Calculated properties

PbPtBr6 (space group C2/c), interstitial H by r²SCAN+rVV10, against HSE06's band edges -> depth of the defect's deepest level from the nearer band edge 0.90 eV, donor level below the CBM 0.90 eV, E_A − E_V 1.63 eV
Zr2Mo2C3As (space group P63/mmc) by GGA-PBEsol -> crystal density 7.91 g/cc, energy relative to competing phases 62 meV/atom, DOS at E_F 0.38 per eV per atom